DFT results

| formula | space group | method | remark | result |
|---|---|---|---|---|
| In2Cu | Fm-3m | DFT-PBE | - | DOS within ~0.2 eV of E_F 0.353 states/eV per atom; average Fermi velocity 12.45 10⁵ m/s |
| ZrTiN2 | P4/mmm | DFT-PBEsol | - | DOS within ~0.2 eV of E_F 0.404 states/eV per atom; average Fermi velocity 7.516 10⁵ m/s; total energy with respect to the C2/m structure 20.87 meV per atom |
| NbTaAl6 | C2/m | DFT (LDA) | - | DOS within ~0.2 eV of E_F 0.131 states/eV per atom |
| TiCoCuNi | P4mm | DFT-PBEsol | doubtful | DOS within ~0.2 eV of E_F 0.736 states/eV per atom; average Fermi velocity 1.594 10⁵ m/s; near-E_F spin polarization -19.75 % |